Simulation summary

| Compound | Space group | Functional | Static dielectric constant |
|---|---|---|---|
| WO2F | C2/c, no. 15 | r²SCAN+U and HSE06 | 24 |